First-principles data

r2SCAN+D3(BJ) predicts that As2BiSb in R3m (-1% uniaxial strain along [1-100]) has a mean ε_trans of 0.345 %.

HSE06 gives HfZr2Ni intermetallic in P4/mmm (remark: without LO-TO splitting) a top zone-centre optical mode of 184 cm^-1.

PBEsol predicts that Pd3Cd2 intermetallic in I4/mmm has a formation energy per atom of -0.35 eV per atom.

r2SCAN+SOC predicts that Mo4W3Al in Pmmm has a DOS within ~0.2 eV of EF of 0.736 states/eV per atom.

HSE06 gives Zn2Cd3HgO6 (zinc cadmium mercury oxide) in P1 a formation energy per atom of -1.02 eV per atom.

SCAN0 predicts that Ba3La4O9 in R32 has a theoretical VBM–CBM gap of 5.26 eV.

r²SCAN predicts that MnCo2Ge (manganese cobalt germanide) in Fm-3m (remark: without LO-TO splitting) has a top zone-centre optical mode of 283 cm^-1.

r2SCAN+rVV10 gives Cu2S3Si in Imm2 a volume of 17.2 Å^3/atom.